First-principles data

According to DFT-HSE06, a substitutional Bi impurity at the Te site in trigonal ordered CdSe$_{0.5}$Te$_{0.5}$ [P3m1] (site fraction 1/9) (remark: doubtful) has a net spin moment of the cell of 1 μB.
At the DFT (LDA) level, a substitutional Sn impurity at the Sb site in zinc blende GaSb (site fraction 1/16) (remark: doubtful) shows a net spin moment of the cell of 0.000 μB and a largest spin moment on one atom of 0.000 μB.
According to DFT-r2SCAN, neutral interstitial H in tetragonal ordered Sn$_{0.0625}$Si$_{0.4375}$Ge$_{0.5}$ [I$\bar{4}$m2] (calculated in a cell of 32 atoms) (remark: doubtful) has a net spin moment of the cell of 0.322 μB and a largest spin moment on one atom of 0.038 μB.
At the DFT-PBE level, a substitutional Cd impurity at the Cu site in 3R delafossite CuYO$_{2}$ (14.3% Cd doping) (remark: doubtful: the moment doesn't fit the electron count, so bands are partly filled on this k-mesh) shows a net spin moment of the cell of 0.793 μB and a largest spin moment on one atom of 0.151 μB.
According to DFT-PBEsol, a substitutional P impurity at the S site in O3-type NaCrS$_{2}$ [R$\bar{3}$m] (12.5% P doping) has a net spin moment of the cell of 11 μB and a largest spin moment on one atom of 2.860 μB.
According to DFT-PBE, a neutral Ga vacancy (site 3 of 3) in In3Ga3Al2N8 [P3m1] (48-atom cell) (remark: doubtful: the moment doesn't fit the electron count, so bands are partly filled on this k-mesh) has a net spin moment of the cell of 2.81 μB and a largest spin moment on one atom of 0.459 μB.
According to r²SCAN0, a substitutional N impurity at the O site (next to 1 Zr) in tetragonal Pb$_{2}$ZrTiO$_{6}$ [P4mm] (site fraction 1/24) (remark: doubtful) has a net spin moment of the cell of 1 μB.
According to DFT (LDA), a neutral Zn-site vacancy in B3 ZnO (calculated in a cell of 32 atoms) (remark: doubtful: the moment doesn't fit the electron count, so bands are partly filled on this k-mesh) has a net spin moment of the cell of 0.892 μB and a largest spin moment on one atom of 0.142 μB.
At the r²SCAN+rVV10 level, La substituting for Hf in HfO2 [P42/nmc] (under +0.75% of biaxial strain in the (001) plane, 1 in 8) shows a net spin moment of the cell of 1 μB and a largest spin moment on one atom of 0.109 μB.
At the DFT-PBE level, Al substituting for Si (site 1 of 2) in Sn2GeSi3N8 [C2] (1 in 6) shows a net spin moment of the cell of 0.999 μB and a largest spin moment on one atom of 0.150 μB.
According to DFT (LDA), a substitutional Al impurity at the Mg site in hexagonal Cs$_{2}$Mg$_{2}$Br$_{3}$I$_{3}$ [P$\bar{6}$m2] (site fraction 1/6) has a net spin moment of the cell of 1 μB and a largest spin moment on one atom of 0.370 μB.
At the RPBE level, O substituting for N (next to 1 P) in TiPN3 [Amm2] (1 in 18) (remark: doubtful) shows a net spin moment of the cell of 0.016 μB and a largest spin moment on one atom of 0.003 μB.
According to PBEsol+D3(BJ), a substitutional Ge impurity at the Ga site (site 4 of 4) in trigonal ordered In$_{0.5}$Ga$_{0.5}$Se [P3m1] (8.33% Ge doping) (remark: doubtful) has a net spin moment of the cell of 0.250 μB and a largest spin moment on one atom of 0.031 μB.
According to r²SCAN+D3(BJ), Hf2Sn6PS15 [C2/m] (middle pair) has a net spin moment of the cell of 2 μB and a largest spin moment on one atom of 0.384 μB.
According to DFT-PBEsol, a neutral Li-site vacancy in rhombohedral Li$_{2}$NbBiO$_{6}$ [R$\bar{3}$] (calculated in a cell of 40 atoms) has a net spin moment of the cell of 1 μB and a largest spin moment on one atom of 0.123 μB.
At the DFT-PBEsol level, O substituting for F in Rb2NiF6 [Fm-3m] (4.17% O) shows a net spin moment of the cell of 1 μB and a largest spin moment on one atom of 0.630 μB.